Simulation summary

Within GGA-PBEsol, K2IrBr6 (Fm-3m) is found to have a Poisson's ratio (Hill average) of 0.360.
Sc₂GeTe (P6₃/mmc, no. 194) was studied in r2SCAN+rVV10, where its density of states within about 0.2 eV of the Fermi level equals 0.161 states/eV per atom.
The (001) face of scheelite ScVO₄ (t_film = 13.2 Å) was studied in r²SCAN, where its electron affinity equals 5.3 eV.
Within HSE06, the (100) face of scandium gallium aluminum nitride Sc₂Ga₃AlN₆ (C2/m, no. 12) (t_film = 13.6 Å) is found to have a theoretical smallest direct gap of 2.146 eV.
The (001) face of alpha-NaSbS₂ (t_film = 5.7 Å) was studied in r²SCAN, where its ionization energy equals 5.3 eV.
Within HSE06, a neutral Ga vacancy (next to 1 Fe, 9 Ga and 1 Mn) in MnFeGa12 (Amm2) (28-atom cell) (remark: doubtful: a label or description may not fit the structure that was computed) is found to have a density of states within about 0.4 eV of the Fermi level of 0.229 states/eV per atom.
Within HSE06, neutral antisite Cd on the Zn sublattice (site 3 of 6) in cadmium zinc selenide CdZn₆Se₇ (R3m, no. 160) (supercell size: 42 atoms, reference: pure elements) (remark: doubtful: it includes the strain energy of another functional's geometry) is found to have a formation energy of 0.3 eV.
Within GGA-PBEsol, the (100) face of strontium copper germanide SrCu₃Ge₂ (C2/m, no. 12) (t_film = 7.1 Å) (remark: doubtful) is found to have a density of states within about 0.2 eV of the Fermi level of 0.500 states/eV per atom.